PBEsol predicts that AlNi₅Pt₆ (C2/m) has a v_L (polycrystal) of 4.848 km/s, a transverse wave speed c_T in a polycrystalline solid of 2.475 km/s and a θ_D from elastic constants of 350.9 K.

PBEsol predicts that Co₇Ti₂ (Fmmm) has a v_L (polycrystal) of 6.143 km/s, a transverse wave speed c_T in a polycrystalline solid of 2.978 km/s and a θ_D from elastic constants of 442.2 K.

PBEsol gives Mo₁₀NbTi₃Ta₂ (Amm2) a v_L (polycrystal) of 5.701 km/s, a transverse wave speed c_T in a polycrystalline solid of 2.793 km/s and a θ_D from elastic constants of 373.2 K.

PBEsol gives BiIrS (P2₁3) a v_L (polycrystal) of 4.491 km/s, a transverse wave speed c_T in a polycrystalline solid of 2.516 km/s and a θ_D from elastic constants of 311.2 K.